Crystal & Symmetry & Case & Functional & Density of states within about 0.4 eV of the Fermi energy [states/eV per atom] \\
\hline
orthorhombic Ca$_{2}$Cu$_{4}$MgSi$_{3}$ & C222, No. 21 & - & HISS & 0.299 \\
tetragonal GeIr$_{2}$La & I4$_{1}$/amd, No. 141 & $\mathrm{La_{Ir}}^{0}$ (site 2 of 3), 32-atom supercell & DFT (PBEsol) & 0.425 \\